First-principles data

| Compound | Symmetry | Method | Resistivity times mean free path along worst axis [×10⁻¹⁶ Ω m²] |
|---|---|---|---|
| Ni3Sb2Se2 | C2/m | r²SCAN | 20.7 |